{"compound": "NaHg6In", "space_group": "Cmmm", "method": "DFT-r2SCAN", "calculated band gap [eV]": 0.00}